Simulation summary

compound & case & functional & remark & result \\
\hline
diffusion of molybdenum atoms through the body-centred cubic tungsten lattice & - & r2SCAN meta-GGA & this method missed its lab check & migration barrier of the pair of substitutional Mo and a vacancy on W sites 1.89 eV \\
surface-hydroxylated m-ZrO$_2$($\bar{1}$11) (4.5 OH_br/nm²) & C atom (in C4H11N2Zr; bonded to 2 H, N and Zr, and to Zr of the surface) of the adsorbed product of the step O-Zr(NMe2)3* → O-Zr(NMe2)(NMeCH2)* + HNMe2 (earlier: Zr(NMe2)4 binds at O-H and loses NMe2 as HNMe2), coverage 0.75 per nm² & HSE06 ΔSCF on r²SCAN+rVV10 geometries & not checked against measurements; the product may have lower forms & core-level C 1s binding-energy shift (relative to C bonded to 3 H and N in gaseous Zr(NMe2)4, a mean over 8 such atoms) -2.32 eV \\
amorphous 3:1:1 indium-gallium-zinc oxide & O atom (bonded to 3 In and 1 Ga; 2.51 Å from the defect) at interstitial H (charge -1; as a hydroxyl; nearest metals Ga at 2.4 Å, Ga at 2.4 Å, In at 3.0 Å, In at 3.0 Å and Zn at 3.3 Å) & r2SCAN meta-GGA & not checked against measurements; a learned potential made the glass; metals trap two of the electrons, and in HSE06 such forms are almost never as stable as charge +1; includes a lasting rearrangement of the glass; without the cell's charged background, about 0.2 eV higher per unit of positive charge; with the core hole its sign may differ & initial-state O 1s binding-energy shift (relative to its element's mean in the defect-free film) 0.28 eV; initial-state O 1s binding-energy shift (relative to the same atom without the defect) -0.16 eV \\
AlCl₂F + HF → AlClF₂ + HCl (gas-phase protonolysis) & - & ωB97X-D3(BJ) & - & reaction entropy at 298 K and 1 bar 1.5 J/(mol K); zero-point contribution to the reaction enthalpy -4.1 kJ/mol \\